Computed values

- amorphous In-Ga-Zn-O (In:Ga:Zn = 1:4:1), O atom (bonded to 2 In and 2 Ga; 2.33 Å from the defect) at interstitial H (charge +1; as a hydroxyl; nearest metals Ga at 2.5 Å, Ga at 2.5 Å, Ga at 2.8 Å, Ga at 2.8 Å and In at 3.0 Å): DFT-r2SCAN (remark: not checked against measurements; a learned potential made the glass; without the cell's charged background, about 0.2 eV higher per unit of positive charge; with the core hole its sign may differ) initial-state O 1s core-level binding energy shift relative to the O average in the defect-free film 0.18 eV, initial-state O 1s core-level binding energy shift relative to the same atom in the defect-free structure 0.10 eV